Computed values

Q: What does GGA-PBEsol give for LiNbP₂ in R3̄m?
A: The formation energy from the elements is -0.6 eV per atom.

Q: What does LDA give for Mo2TeSe in P3m1?
A: The density of states within about 0.4 eV of the Fermi energy is 0.692 states/eV per atom.

Task: estimate the GGA-PBE result for 4H-ZnS in P63mc (+3.6% biaxial strain in the (0001) plane, other dimensions held).
Answer: static dielectric constant ε_0 11
Experiment gives unstrained ZnS (phase not stated) a static permittivity of 8.3 (bulk value).

Q: What does r²SCAN give for Zr₅Sn₃O in P6₃/mcm ([0001]–[11̄00] shear strain: +2.25%)?
A: The density of states within about 0.4 eV of the Fermi energy is 0.480 states/eV per atom, the energy relative to the unstrained structure is 1.726 meV atom⁻¹ and the stress in shear is 1.325 GPa.

Q: What does PET-OMat-S (machine-learned potential) give for ordered Zr₀.₅Ti₀.₅Si in Pmn2₁ (-1% biaxial strain parallel to (001))?
A: The volume is 16 Å³ per atom.

Task: estimate the GGA-PBEsol result for ordered Ge₂.₅Si₀.₅N₄ in Pm (+2% biaxial strain parallel to (100)).
Answer: directionally averaged hole effective mass (harmonic mean) 1.370 m0, energy relative to the unstrained structure 10.34 meV atom⁻¹ and average in-plane stress (σ_xx + σ_yy)/2 (tensile > 0) 6.744 GPa

Q: What does GGA-PBEsol give for MnFeNi in P3m1 (+5.4% shear strain between [0001] and [1-100])?
A: The mean nearest-neighbour distance is 2.348 Å, the minimum first-shell coordination distance d_min of Fe is 2.314 Å and the first-shell Fe bond distance (max.) is 2.537 Å.

Q: What does LDA give for Pb₄C₃Ge in Pmm2?
A: The volume is 20 Å³ per atom.